Calculated properties

formula & space group & case & theory & result \\
\hline
B19 PtV & Pmma & at 2.5 GPa & DFT-r2SCAN & longest V bond length in the first coordination shell 2.773 Å; (V − V$_{0}$)/V$_{0}$ -0.941 % \\
monoclinic V$_{2}$W$_{2}$S$_{5}$Te$_{3}$ & Pm & ε$_{biax}$ = -1.5% in the (100) plane & r2SCAN+D3(BJ) & longest V bond length in the first coordination shell 2.393 Å; out-of-plane strain ε$_{⊥}$ for the (100) orientation 0.431 % \\
monoclinic Pt$_{3}$Pd$_{5}$V$_{4}$ & C2 & ε$_{biax}$ = +1.5% in the (001) plane & DFT-r2SCAN & longest V bond length in the first coordination shell 2.897 Å; out-of-plane strain ε$_{⊥}$ for the (001) orientation -1.690 % \\
monoclinic VNb$_{3}$As$_{4}$Te$_{4}$ & C2 & at 6 GPa & DFT-r2SCAN & longest V bond length in the first coordination shell 3.050 Å; (V − V$_{0}$)/V$_{0}$ -6.202 % \\
monoclinic WVNbTaTe$_{8}$ & Cm & ε$_{biax}$ = +4.5% in the (100) plane & r2SCAN+rVV10 & longest V bond length in the first coordination shell 2.785 Å; out-of-plane strain ε$_{⊥}$ for the (100) orientation -5.422 % \\
orthorhombic MoV$_{2}$O$_{8}$ & Cmm2 & ε$_{biax}$ = -1% in the (010) plane & DFT-r2SCAN & longest V bond length in the first coordination shell 2.025 Å; out-of-plane strain ε$_{⊥}$ for the (010) orientation 0.568 % \\
triclinic NbV$_{5}$Ta & P$\bar{1}$ & - & DFT-r2SCAN & longest V bond length in the first coordination shell 3.292 Å \\
orthorhombic VS & Pnma & +0.8% uniaxial deformation along [100] & DFT-r2SCAN & longest V bond length in the first coordination shell 2.521 Å \\